Computed values

- α-cristobalite SiO2(101) with 4.9 Q3 silanols (single Si-OH) per nm², reaction O-AlEt2* + NH3 → O-AlEt(NH2)* + C2H6 (co-reactant's ligand exchange; following O-H* + AlEt3 → O-AlEt2* + C2H6; the grafted Al is bonded to one O and one OH of the surface), 1.63 nm² cell: r2SCAN+rVV10 net Bader charge of the reacting O atom at the saddle point -1.53 e, net Bader charge of the reacting Al atom at the saddle point 2.48 e, net Bader charge of the reacting C atom at the saddle point -0.62 e, net Bader charge of the reacting N atom at the saddle point -1.32 e